First-principles data

A Zn atom (neighbours O at 1.86, 1.92 and 2.14 Å; H at 1.70 Å; nearest metal In at 2.97 Å; 1.7 Å from the defect) at an O vacancy holding one H (charge +1; as H on metal; the missing O was bonded to 1 In and 3 Zn; nearest metals Zn at 1.8 Å, Zn at 2.0 Å, In at 2.2 Å, Zn at 2.6 Å and Ga at 3.3 Å) in glassy InGaZnO4 was studied in r²SCAN (remark: not checked against measurements; a learned potential made the glass; without the cell's charged background, about 0.2 eV higher per unit of positive charge; with the core hole its sign may differ), where its initial-state Zn 1s binding-energy shift (relative to its element's mean in the defect-free film) equals 0.67 eV and its initial-state Zn 1s binding-energy shift (relative to the same atom without the defect) equals 1.10 eV. Within ωB97M-V/SMD//B3LYP-D4 with no outer waters, the [ScF(OH)(H2O)4]⁺ cation in water (geometry: octahedral, multiplicity: 1) is found to have a Wiberg bond order from Sc to F of 0.66, a Wiberg bond order from Sc to hydroxide of 0.83, a lowest Wiberg bond order from Sc to water of 0.27 and a highest Wiberg bond order from Sc to water of 0.33. Within transition-state theory on r2SCAN+rVV10, the reaction HfCl4 → HfCl3* + Cl* at a full inhibitor layer of (dimethylamino)trimethylsilane (bound by SiMe3(NMe2) + H* → SiC3H9* + C2H7N; 2.5 per nm²), less one molecule per cell, on disordered RuO2 on Ru(0001) with an OH density of 3.8 nm⁻² (ruthenium native-oxide model) (1.57 nm² supercell, gas pressure 10 Pa) (remark: not checked against measurements; one patch of a glass that a learned potential made; the product can fall back, so it assumes a further step that takes 1 s; with estimated vibrations) is found to have a log10 of the net rate per site in s⁻¹, ignoring competing reactions (150 °C) of -5.6, a log10 of the net rate per site in s⁻¹, ignoring competing reactions (250 °C) of -4.1 and a log10 of the net rate per site in s⁻¹, ignoring competing reactions (350 °C) of -3.4. O(P) in GaP was studied in r²SCAN, where its distance from the O atom to its nearest neighbour, Ga (charge 0) equals 2.12 Å, its displacement of the O atom from the lattice site (charge 0) equals 0.07 Å, its distance from the O atom to its nearest neighbour, Ga (charge -1) equals 2.08 Å and its displacement of the O atom from the lattice site (charge -1) equals 0.10 Å. Within scalar-relativistic r2SCAN, the boron–sodium neutral-atom pair in isolation (lowest electronic state located, positive if the negative end points away from Na) is found to have a dipole moment (0.05 Å apart) of -0.41 D, a dipole moment (0.07 Å apart) of -0.78 D, a dipole moment (0.1 Å apart) of -1.35 D, a dipole moment (0.125 Å apart) of -1.75 D, a dipole moment (0.15 Å apart) of -2.07 D and a dipole moment (0.2 Å apart) of -2.50 D. the reaction cyclo[CH(CH2CH3)CH2CH2CH2CH2CH2]* → cyclo[C(CH2CH3)CH2CH2CH2CH2CH2]* + H* on Ru(0001) was studied in optB88-vdW//rev-vdW-DF2 (remark: the same calculation in rev-vdW-DF2 missed its lab check), where its activation barrier from the adsorbed reactant equals 1.07 eV and its energy of the transition state relative to the gas-phase reactant equals 0.03 eV. Within r2SCAN ΔSCF, the Sn(Si)-F(O) associate in alpha-quartz SiO2 (P3221) (charge +1, atom: Sn with 4 O at 1.88 to 2.24 Å, part of the defect) (remark: such values missed their lab check, which had only other elements) is found to have a core-level Sn 3d binding-energy shift (relative to Sn on Si's site at charge 0) of 1.63 eV, an initial-state part of the Sn 3d shift (relative to Sn on Si's site at charge 0) of 1.78 eV and a final-state (screening) part of the Sn 3d shift (relative to Sn on Si's site at charge 0) of -0.15 eV. Within scalar-relativistic r2SCAN, the chlorine–cobalt neutral-atom pair in isolation (most stable electronic state found, E = 0 for the dissociated atoms) (remark: not checked against measurements) is found to have an interaction energy (0.5 Å apart) of 880.4 eV, an interaction energy (0.6 Å apart) of 503.7 eV and an interaction energy (0.7 Å apart) of 277.4 eV. The reaction Si-N + HF → Si-F + H-N of one molecule with one Si-N bond in hydrogenated amorphous SiCN with 21 atomic percent hydrogen (simulated as Si46N32C26H28) (at one 1.79 Å bond picked as typical, with the attacked Si bonded to 3 N and 1 C, and the leaving N to 3 Si at angles of 116° and 120° to the bond, at the transition state) was studied in r2SCAN+rVV10 (remark: the glass is a bond-switching model; the attacked bond doesn't fully break; a higher saddle may lie on the way), where its Bader charge of the attacked Si equals 2.99 e, its Bader charge of the leaving N equals -2.13 e, its Bader charge of the molecule's F equals -0.82 e and its Bader charge of the transferred H equals 0.56 e. Aluminum diffusion via vacancies in cubic NiAl (Pm-3m) (native-atom diffusion, not impurity diffusion) was studied in r²SCAN (remark: not checked against measurements; an upper bound; activation energies built on it missed their lab check), where its migration barrier (in all three dimensions) equals 2.04 eV. gaseous Rh(SiH2Cl)(PF3)2 was studied in ωB97X-D3(BJ), where its dipole moment equals 1.39 D. Within a mean-field microkinetic model on RPBE//rev-vdW-DF2 (worse than guessing on published processes), thermal ALD of Ni2Si on Ni-terminated δ-Ni2Si(100) (axes b < a < c) from NiCp(NO), then SiH3Cl (doses: 10 Pa for 2 s then 100 Pa for 10 s, with 5 s purges) (remark: this model missed its lab check; the precursor already loosens a ligand as it lands; the model has no sink for the precursor's carbon, so any that stays limits growth; some by-products' volatility is assumed; saturation is unsure, as dense layers rebuild the surface; no growth of Ni2Si, with solid SiC favoured; that may be false, as this functional puts deposition too far uphill) is found to have a net Ni growth per cycle (300 °C) of 0.00 atoms/nm² and a net Si growth per cycle (300 °C) of 0.00 atoms/nm². Within r²SCAN, an O atom (bonded to 1 In, 1 Ga and 2 Zn; 2.61 Å from the defect) at an O vacancy holding one H (charge +1; as H on metal; the missing O was bonded to 2 In and 2 Ga; nearest metals Ga at 1.8 Å, Ga at 2.1 Å, In at 2.5 Å, In at 2.5 Å and Zn at 3.2 Å) in a-InGaZnO (In:Ga:Zn = 4:2:3) (remark: not checked against measurements; a learned potential made the glass; without the cell's charged background, about 0.2 eV higher per unit of positive charge; with the core hole its sign may differ) is found to have an initial-state O 1s binding-energy shift (relative to its element's mean in the defect-free film) of 0.30 eV and an initial-state O 1s binding-energy shift (relative to the same atom without the defect) of -0.16 eV. Mo(NH2)(OH)/β-Mo2N(001) (mixed Mo/N termination) was studied in rev-vdW-DF2 (remark: the program warned about an electronic state), where its shortest bond from adsorbate Mo to surface Mo equals 2.29 Å, its shortest bond from adsorbate N to surface Mo equals 2.17 Å, its shortest bond from adsorbate O to surface Mo equals 2.15 Å, its Mo-N bond length within the adsorbate equals 2.09 Å, its N-H bond length within the adsorbate equals 1.03 Å and its Mo-O bond length within the adsorbate equals 2.05 Å. splitting of chemisorbed HCl into chlorine and hydrogen adatoms on Mo(110) pre-covered by chlorine at 5.3 atoms/nm² (A = 1.12 nm²) was studied in optB88-vdW//rev-vdW-DF2 (remark: the same calculation in rev-vdW-DF2 missed its lab check on clean surfaces' barriers; any barrier to entering the layer is left out; the saddle is mainly another motion than the bond's breaking), where its energy of the transition state relative to the gas-phase reactant equals -0.11 eV. Within r2SCAN+rVV10 on rev-vdW-DF2 geometries, an ordered monolayer of the phosphonic acid C12H27O3P (R-PO(OH)2 → RPO3H* + H*, R = dodecyl, H* on a surface anion) on pristine α-Al2O3(0001) (coverage 3.41 molecules nm⁻², 2 per surface cell) (remark: not checked against measurements; protons moved, so the layer isn't quite the equation's product; includes a rearrangement of the surface) is found to have a reaction energy per molecule (from the uncoated surface and the gas, negative if favourable) of -4.72 eV.